First-principles data

InGaZnO$_4$ (IGZO) (P2/m), lithium–nitrogen defect pair (Li$_{Zn}$–N$_{O}$), Ga and Zn ordered in rows, charge -1, spin 1/2, on the O site with 2 Ga and 2 Zn at a mean 2.03 Å, about Cs symmetry, nucleus: Li with 4 O at 1.89 to 2.03 Å, part of the defect, 2.57 Å from the atom with the most spin by HSE06 => isotropic hyperfine constant a(⁷Li) -0.78 MHz, anisotropic ⁷Li hyperfine constant b (A∥ = a + 2b) 2.05 MHz, ⁷Li quadrupolar coupling constant C$_Q$ 0.07 MHz, site spin magnetisation (Voronoi-cell integration) 0.010 electrons
monoclinic HfO2 (P21/c), interstitial Li, charge 0, spin 1/2, about C1 symmetry, nucleus: Li with 5 O at 1.82 to 2.11 Å and 2 Hf at 2.43 to 2.60 Å, part of the defect, 2.43 Å from the atom with the most spin by HSE06 (remark: this charge is never the stable one) => isotropic hyperfine constant a(⁷Li) 0.56 MHz, anisotropic ⁷Li hyperfine constant b (A∥ = a + 2b) 0.80 MHz, ⁷Li quadrupolar coupling constant C$_Q$ -0.29 MHz, asymmetry of the EFG tensor 0.62, site spin magnetisation (Voronoi-cell integration) 0.008 electrons, atomic p spin population ρ$_p$ (PAW sphere) 0.001 electrons